| crystal | symmetry | case | method | distance from the C atom to its nearest neighbour, Se (charge +4) [Å] | displacement of the C atom from the lattice site (charge +4) [Å] | distance from the C atom to its nearest neighbour, Se (charge +2) [Å] | displacement of the C atom from the lattice site (charge +2) [Å] | distance from the C atom to its nearest neighbour, Sb (charge -2) [Å] | displacement of the C atom from the lattice site (charge -2) [Å] |
|---|---|---|---|---|---|---|---|---|---|
| orthorhombic antimony triselenide | #62 | C replacing Se (CSe), Wyckoff position 4c, coordinated by 3 Sb at an average distance of 2.87 Å | r2SCAN+rVV10 | 1.83 | 3.24 | 1.82 | 0.45 | 2.11 | 0.71 |